## PtO(PO4) (C2/c)
r2SCAN results
ε1 at 633 nm: 4.1
imaginary part of the dielectric constant at a wavelength of 633 nm: 1.1